Calculated properties

[HSE06] Al4AsBi3 (Pmm2): computed energy gap = 0.45 eV
[r2SCAN] tetragonal AuPd2Zn (I4/mmm): computed energy gap = 0.00 eV